DFT results

With PET-OMAD-S (machine-learned potential), we obtain for W2B3 [Imm2] a volume of 9.6 Å³/atom.